DFT results

FeCo2Rh [I-4m2] was studied in RPA@PBEsol (remark: doubtful: it includes the strain energy of another functional's geometry), where its formation energy equals 0.04 eV per atom.
Sc2AuIn8 [P4/mmm] was studied in MACE-MPA-0 (machine-learned potential), where its formation energy equals -0.25 eV per atom.
Within DFT-PBEsol, Nb3VC3 [R3m] is found to have a formation energy of -0.60 eV per atom.
Al1 Mo1 Ti2 [P4/mmm, tetragonal] was studied in r²SCAN+SOC (remark: doubtful: it includes the strain energy of another functional's geometry), where its formation energy equals -0.37 eV per atom.
Hg1 Pb3 Te4 [P1, triclinic] was studied in MS-PBEl (remark: doubtful: it includes the strain energy of another functional's geometry), where its formation energy equals -0.28 eV per atom.
Ge3 Sr1 Zn4 [P4/mmm, tetragonal] was studied in optB88-vdW, where its formation energy equals -0.19 eV per atom.
Co1 Ga1 Mg1 O4 [Imma, orthorhombic] was studied in DFT-PBEsol, where its formation energy equals -1.92 eV per atom.
Within RPA@r²SCAN, Cu2 Pd1 Zn2 [R3̄m, rhombohedral] is found to have a formation energy of -0.27 eV per atom.